First-principles data

co-substituted orthorhombic HfO2 (space group Pbcn, No. 60) with 12.5% Gd occupancy of the cation sites and 6.25% F occupancy of the anion sites, stress-free, one quasi-random Hf28Gd4O60F4 cell / r2SCAN+rVV10 / effective CN of F 3.1 / mean F bond length 2.229 Å